First-principles data

Formula & Space group & Theory & Mean Bader effective charge Q_B of Cu [e] & Mean Bader effective charge Q_B of Zr [e] & Mean Bader effective charge Q_B of Se [e] \\
\hline
monoclinic Cu₂ZrSe₃ & C2/m & r2SCAN & 0.33 & 1.93 & -0.86 \\